DFT results

γ-tellurium(IV) oxide (P2$_{1}$2$_{1}$2$_{1}$, no. 19), -2% [001] uniaxial strain by DSH+SOC => onset of strong absorption (10 per μm) 5.500 eV, reflectance at 589 nm 12.04 %, refractive index at 589 nm 2.062, extinction coefficient at 589 nm 0.000, refractive index at 193 nm 2.691, extinction coefficient at 193 nm 0.971; vs lab value: unstrained TeO2 (P41212): refractive index = 2.26 (at 633 nm)